Computed values

With HSE06 hybrid DFT, we obtain for LaAg5Zn7(100) surface (space group C2, No. 5) (9.1 Å film) a calculated band gap E_g of 0.00 eV. With SOGGA, we obtain for Ta3W13 (space group Amm2) a DOS within ~0.4 eV of E_F of 0.394 states/eV per atom.